Within r2SCAN on HSE06 geometries, vanadium (V, which isn't a vacancy) on Al's site in α-Al2O3 (R-3c) (charge +1, spin 1/2, about C1 symmetry, nucleus: Al with 6 O at 1.84 to 1.98 Å, 3.55 Å from the atom with the most spin) is found to have a ²⁷Al C<sub>Q</sub> of 2.36 MHz and a N↑ − N↓ in the atom's Voronoi cell of 0.004 electrons. Within r2SCAN on HSE06 geometries, the complex formed by substitutional B on the Al site and interstitial H (B<sub>Al</sub>–H<sub>i</sub>) in wurtzite AlN (charge 0, spin 1/2, about Cs symmetry, nucleus: Al with 4 N at 1.87 to 1.93 Å, 3.1 Å from the atom with the most spin, mean of 2 alike) (remark: this charge is never the stable one) is found to have a ²⁷Al C<sub>Q</sub> of 2.81 MHz and a N↑ − N↓ in the atom's Voronoi cell of 0.011 electrons.